Calculated properties

Within PBE+D3(BJ), a neutral vacant tungsten site (Va_W) in WSSe in P-3m1 (pure-element reservoirs, 24-atom supercell) is found to have a defect formation enthalpy ΔHf of 5.33 eV.

A neutral Hf vacancy in HfMoN2 in P3m1 (36-atom cell, from the pure elements) was studied in r2SCAN+SOC (remark: doubtful: it includes the strain energy of another functional's geometry), where its defect formation enthalpy ΔHf equals 0.08 eV.

A neutral As vacancy (site 2 of 6) in GaAlAs2 in Cm (36-atom cell, from the pure elements) was studied in DFT-PBEsol, where its defect formation enthalpy ΔHf equals 3.53 eV.

A neutral vacant selenium site (Va_Se) (site 1 of 5) in Pt3SSe5 in P3m1 (pure-element reservoirs, 36-atom supercell) was studied in MACE-MPA-0 (machine-learned potential) (remark: doubtful: it includes the strain energy of another functional's geometry), where its defect formation enthalpy ΔHf equals 1.17 eV.

A neutral vacant scandium site (Va_Sc) (site 2 of 2) in ScInN2 in P-1 (pure-element reservoirs, 24-atom supercell) was studied in DFT-PBEsol (remark: doubtful: it relaxed to a cell whose proportions differ from the given one's by over 8%), where its defect formation enthalpy ΔHf equals 9.24 eV.

Within SevenNet-0 (machine-learned potential), a neutral Hf-on-Ti antisite in Hf3Ti2Ga3 in P63/mcm (32-atom cell, from the pure elements) is found to have a defect formation enthalpy ΔHf of 0.31 eV.

A neutral vacant cadmium site (Va_Cd) in CdSiN2 in R3m (pure-element reservoirs, 28-atom supercell) was studied in MACE-MPA-0 (machine-learned potential), where its defect formation enthalpy ΔHf equals 1.22 eV.

Within DFT-r2SCAN, a neutral silicon-on-germanium antisite (Si_Ge) (site 2 of 2) in Ge2Si9C in P3m1 (pure-element reservoirs, 48-atom supercell) (remark: doubtful: it includes the strain energy of another functional's geometry) is found to have a defect formation enthalpy ΔHf of -0.11 eV.

A neutral Au-on-Zr antisite in A15 Zr3Au in Pm-3n (32-atom cell, Zr-rich) was studied in DFT-PBEsol, where its defect formation enthalpy ΔHf equals 1.42 eV.

Neutral hydrogen at an interstitial site (H_i) in wurtzite zinc telluride in P6_3mc (36-atom supercell, Te-rich conditions) was studied in DFT-PBEsol, where its defect formation enthalpy ΔHf equals 1.86 eV.

A neutral tellurium-on-antimony antisite (Te_Sb) (site 2 of 2) in trigonal GST-147 (pure-element reservoirs, 36-atom supercell) was studied in r2SCAN+rVV10+SOC (remark: doubtful: it includes the strain energy of another functional's geometry), where its defect formation enthalpy ΔHf equals 0.96 eV.

Within DFT-r2SCAN, a neutral vacant sulfur site (Va_S) in TlYS2 in R-3m (pure-element reservoirs, 28-atom supercell) is found to have a defect formation enthalpy ΔHf of 4.21 eV.

Within DFT-PBEsol, a neutral vacant palladium site (Va_Pd) in MnPd in P4/mmm (32-atom supercell, Pd-rich conditions) is found to have a defect formation enthalpy ΔHf of 2.41 eV.

A neutral scandium-on-niobium antisite (Sc_Nb) in wolframite-type scandium niobate (pure-element reservoirs, 24-atom supercell) was studied in DFT-PBEsol, where its defect formation enthalpy ΔHf equals 3.52 eV.

Within DFT-r2SCAN, a neutral native magnesium interstitial (Mg_i) in MgAg6Zn in P4/mmm (pure-element reservoirs, 32-atom supercell) is found to have a defect formation enthalpy ΔHf of 1.28 eV.

Within PET-OMat-S (machine-learned potential), a neutral vacant aluminum site (Va_Al) (13-fold site) in PtNi3Al4 in P4/mmm (pure-element reservoirs, 32-atom supercell) is found to have a defect formation enthalpy ΔHf of 1.81 eV.

Within DFT (LDA), a neutral vacant antimony site (Va_Sb) (site 5 of 5) in In2Al3Sb5 in P1 (pure-element reservoirs, 30-atom supercell) (remark: doubtful: it includes the strain energy of another functional's geometry) is found to have a defect formation enthalpy ΔHf of 3.63 eV.

Within PET-OMat-S+D3(BJ) (machine-learned potential), neutral hydrogen at an interstitial site (H_i) in aluminum nitride (36-atom supercell, N-rich conditions) is found to have a defect formation enthalpy ΔHf of 2.72 eV.

Within DFT-PBE, a neutral vacant tantalum site (Va_Ta) in M'-type yttrium tantalate (pure-element reservoirs, 24-atom supercell) is found to have a defect formation enthalpy ΔHf of 17.19 eV.

Within DFT-r2SCAN, a neutral vacant gallium site (Va_Ga) (site 2 of 3) in Y2CoGa8 in P4/mmm (pure-element reservoirs, 33-atom supercell) (remark: doubtful: it includes the strain energy of another functional's geometry) is found to have a defect formation enthalpy ΔHf of 0.81 eV.

Within DFT-PBEsol, a neutral Au vacancy in CoAuSi2 in Pmn21 (32-atom cell, from the pure elements) is found to have a defect formation enthalpy ΔHf of 0.04 eV.

A neutral Si vacancy (next to 2 Si, 4 Ti and 3 Zr) in ZrTiSi2 in Pmn21 (32-atom cell, from the pure elements) was studied in PET-OMAD-S (machine-learned potential), where its defect formation enthalpy ΔHf equals 2.57 eV.

Within DFT-PBE, a neutral vacant nitrogen site (Va_N) (next to 3 Ti and 3 Zr) in HfZrTiN3 in P3m1 (pure-element reservoirs, 24-atom supercell) is found to have a defect formation enthalpy ΔHf of 2.86 eV.

A neutral vacant selenium site (Va_Se) in NaCuSe in P4/nmm (pure-element reservoirs, 24-atom supercell) was studied in DFT (LDA), where its defect formation enthalpy ΔHf equals 2.99 eV.

Within PET-MAD-S 1.6 (machine-learned potential), a neutral Se vacancy in a sheet of NbSe2 (36-atom cell, Nb-rich) is found to have a defect formation enthalpy ΔHf of -0.04 eV.

A neutral vacant niobium site (Va_Nb) (site 1 of 4) in HfTaNb4N6 in Amm2 (pure-element reservoirs, 24-atom supercell) was studied in DFT-r2SCAN (remark: doubtful: it includes the strain energy of another functional's geometry), where its defect formation enthalpy ΔHf equals 2.75 eV.

Within SevenNet-l3i5 (machine-learned potential), a neutral Y-on-In antisite in Y2InN3 in I4/mmm (30-atom cell, from the pure elements) is found to have a defect formation enthalpy ΔHf of -4.01 eV.

Within DFT-PBEsol, neutral oxygen at an interstitial site (O_i) in willemite-II silicon nitride (28-atom supercell, N-rich conditions) is found to have a defect formation enthalpy ΔHf of 1.88 eV.

Neutral copper at an interstitial site (Cu_i) in SnGe4SiN8 in Pm (pure-element reservoirs, 28-atom supercell) was studied in PET-OMAD-S (machine-learned potential), where its defect formation enthalpy ΔHf equals 1.23 eV.

Within MS2, a neutral native oxygen interstitial (O_i) in BTO in Pm ((001) biaxial strain ε = -1%, 30-atom cell, relative to the pure elements) (remark: doubtful: it includes the strain energy of another functional's geometry) is found to have a defect formation enthalpy ΔHf of 1.77 eV.

Within MACE-MPA-0 (machine-learned potential), a neutral Cd-on-Zn antisite (site 2 of 2) in Cd5Zn2SSe6 in R3m (42-atom cell, from the pure elements) is found to have a defect formation enthalpy ΔHf of 0.04 eV.

A neutral vacant strontium site (Va_Sr) in cubic STO in Pm-3m (pure-element reservoirs, 35-atom supercell) was studied in PET-OMat-S (machine-learned potential), where its defect formation enthalpy ΔHf equals 8.12 eV.